Calculated properties

formula	space group	theory	remark	result
ordered AlSe0.75S0.25	P3m1	MACE-MPA-0+D3(BJ) (machine-learned potential)	without LO-TO splitting	highest Γ-point phonon frequency 430 cm^-1
ordered Sn0.5Si0.5O2	P-421m	DFT (PBE)	without LO-TO splitting	highest Γ-point phonon frequency 816 cm^-1
HfVTi2O8	Cmm2	optB86b-vdW	doubtful	electron spin polarization in an energy window around EF 91.60 %
HfZrTiN3	C2	DFT (PBEsol)	-	atomic volume 10.9 A^3/atom